DFT results

aqueous [TiO(C2H2O4)(H2O)4]²⁺, distorted octahedral, singlet, ligand bound by 1 carboxyl O, protonated at carboxyl O ×2; ligand, in any protonation state: oxalate
functional: ωB97M-V/SMD//B3LYP-D4 with no outer waters
Wiberg index of the titanium–carboxyl oxygen bond: 0.13
Ti–oxo Wiberg bond index: 2.14
smallest WBI between Ti and a coordinated water molecule: 0.38
Ti–H₂O Wiberg bond order (highest value): 0.44